Ge₃Sb₂SeTe₅ [Cm, no. 8] by r2SCAN+rVV10 (remark: doubtful) => density of states within about 0.4 eV of the Fermi level 0.231 states/eV per atom
BaCdOS, (11-20) film, about 8 Å thick (on the ordered crystal's own axes), with Pb for the outermost Ba by SG4 => electron affinity 2.91 eV
CsZnBr₃ [C2/m, no. 12], (001) slab, 5.8 Å film by PBEsol => calculated smallest direct gap 4.134 eV
Ba₃Ta₄O₁₂ [Im3̄m, no. 229], Bi-for-Ta substitution, 1 in 8 by r2SCAN+SOC (remark: doubtful: it includes the strain energy of another functional's geometry) => substitution energy 5.94 eV
IrRh₂In₃, (010) thin film, about 13 Å thick ({110} on the underlying cubic axes), with Ga for the outermost In by HSE06 => density of states within about 0.2 eV of the Fermi level 0.360 states/eV per atom
Hf2CN [Pmm2], O substituting for N (site 3 of 4), 1 in 8 by vdW-DF2 => density of states within about 0.4 eV of the Fermi level 0.209 states/eV per atom
NbAu [P4/mmm, no. 123], (110) slab, 12.0 Å film by HSE06 => work function 4.26 eV
SrRuPb₂O₆ [P2₁/c, no. 14], (001) slab, 16.6 Å film by PBEsol => work function 3.98 eV